orthorhombic Al3Pd2Ca in Cmcm, #63 by DFT (r2SCAN) → permittivity at 633 nm (ε1) -2.7, permittivity at 633 nm (ε2) 14